First-principles data

Formula & Space group & Case & Functional & Cleavage energy [J/m²] \\
\hline
SbSnTe$_3$ & P2$_1$/m & 2D form, layer count 1 & rVV10 & 0.46 \\